Q: What does transition-state theory on optB88-vdW//r2SCAN+rVV10 (no better than guessing on published processes) give for the initial uptake of Si2H6 with no inhibitor on clean Si(100)-p(2×2) with buckled dimers vs. amorphous HfO2 with 6.7 OH/nm² (precursor gas at 10 Pa) (remark: r2SCAN+rVV10 missed its lab check on sticking probabilities; first steps on ideal surfaces, not a film's selectivity; one patch of a glass that a learned potential made; this approach missed its lab check on selectivity)?
A: The log10 of the uptake rate on bare Si over that on HfO2 (400 °C) is 3.7.